First-principles data

Q: What does ωB97M-V//ωB97X-D3(BJ) give for gaseous As(SH) (name: (sulfanyl)arsenic)?
A: The weight of As-centered 4p orbitals in the vertical-ionization hole orbital is 70 %, the weight of S-centered 3p orbitals in the vertical-ionization hole orbital is 29 % and the root-mean-square radius of the orbital emptied on vertical ionisation is 1.8 Å.

Task: estimate the PBE0-D3(BJ)//ωB97X-D3(BJ) result for the gas-phase dissociation Zr(MeCp)(OMe) → Zr(OMe) + MeCp (remark: not checked against measurements).
Answer: bond dissociation energy (BDE) at 0 K 4.59 eV

Q: What does CCSD(T)//ωB97X-D3(BJ) give for the gas-phase dissociative ionization e⁻ + SiMe3(NC4H8) → SiMe2(NC4H8) + CH3⁺ + 2 e⁻ (ligand: pyrrolidino) (remark: not checked against measurements)?
A: The 0 K thermochemical limit for the reaction is 13.68 eV.

Q: What does ωB97M-V//ωB97X-D3(BJ) give for gaseous Cr(OH)⁺ (cation of: hydroxochromium)?
A: The multiplicity of the electronic ground state is 5.

Q: What does r²SCAN+rVV10 give for a C atom (in C8H8O2Ru; bonded to O and Ru; one of 2 alike) of the adsorbed product of the step Ru(chd)(CO)3 → Ru(chd)(CO)2* + CO (chd = 1,3-cyclohexadiene) on hydroxylated α-Al₂O₃(0001) slab carrying 15.3 bridging OH groups per square nanometer of surface (adsorbed at a surface density of 0.73 × 10¹⁴ per cm²) (remark: the product may have lower forms)?
A: The d(C–O) is 1.16 Å, the d(C–Ru) is 1.88 Å and the height h above the top non-H atom of the adsorbate-free slab is 2.6 Å.

Q: What does harmonic transition-state theory on RPBE//rev-vdW-DF2 give for the Langmuir-Hinshelwood step O* + C5H5* → OH* + cyclo[CCHCHCHCH]* on the (10-11) facet of Ru?
A: The log10 of the forward rate constant in s⁻¹ at 200 °C, per site at unit coverages is -1.3, the log10 of the forward rate constant in s⁻¹ at 300 °C, per site at unit coverages is 1.3, the log10 of the forward rate constant in s⁻¹ at 400 °C, per site at unit coverages is 3.1 and the log10 of the reverse rate coefficient in s⁻¹ per surface site at 300 °C, for unit coverages of the reacting species is 6.5.

Q: What does rev-vdW-DF2 give for the reaction SiClF* → SiF* + Cl* on Si-terminated MnP-type RhSi(011) (axes b < a < c) (remark: not checked against measurements)?
A: The surface reaction energy ΔE, each adsorbate in its own cell is 0.03 eV.

Q: What does r²SCAN+rVV10 give for a 3-atom Rh cluster on Mo(110), with half a layer of O in threefold hollows (2×1) (lowest form found, including any reaction with the surface) (remark: it reacts with the surface, and a lower structure may well be missing)?
A: The smallest Rh-Rh separation within the cluster is 2.76 Å, the shortest interatomic distance to Mo in the surface is 2.41 Å, the Bader net charge on the supported cluster (positive = electron-deficient) is -1.33 e, the μ_spin(cluster), Hirshfeld is 0.0 μB and the E_adh (vs. isolated cluster at its as-adsorbed geometry, positive if bound) is 13.07 eV.

Task: estimate the ωB97X-D3(BJ) result for the gas-phase ligand-exchange pathway from Ir(acac)(CO)₂ + SiH₂Cl₂ to IrH(CO)₂ + SiHCl₂OC(CH₃)(CHC(CH₃)(O)) (acac: acetylacetonate).
Answer: R_Ir–O (reacting bond in reactant 1) 2.04 Å, Ir–O Mayer bond order in the first reactant (reacting bond) 0.94, Ir partial charge in the first reactant (Hirshfeld scheme) 0.09 e, d(Si–H) of the reacting bond in the second reactant 1.47 Å, Mayer bond order of the reacting Si-H bond in the second reactant 0.94 and Si Hirshfeld charge (reactant 2) 0.35 e

Q: What does PBEsol on rescaled r²SCAN geometries give for the Ru-H pair (Ru on Al's site and interstitial H) in Al (Fm-3m) (108-site supercell, 3.33 Å apart, sharing 2 host neighbours, H beside 4 Al) (remark: not checked against measurements; takes r2SCAN's k-mesh correction, which is too large for this functional)?
A: The binding energy of the complex (positive if association is favoured) is 0.059 eV.

Q: What does rev-vdW-DF2 give for adsorbed CoF on Co(0001)?
A: The minimum Co(ads)-Co(surf) bond distance is 2.28 Å and the d_Co–F of the adsorbed species is 1.75 Å.

Task: estimate the rev-vdW-DF2//r²SCAN+rVV10 result for the reaction O-H* + Ru(EtCp)2 → O-Ru(EtCp)* + EtCpH (Ru(EtCp)2 = bis(ethylcyclopentadienyl)ruthenium) at a full inhibitor layer of pivalic acid (bound by tBuCOOH + OH* → C5H9O2* + H2O; 2.8 per nm²), less one molecule per cell, on a-SiO₂ with a surface OH coverage of 4.1 per nm² (1.45 nm² surface unit cell) (remark: not checked against measurements; one patch of a glass that a learned potential made; the separated products may be too high; the slab has a lower form).
Answer: reaction energy including product desorption, relative to the separated reactants 1.92 eV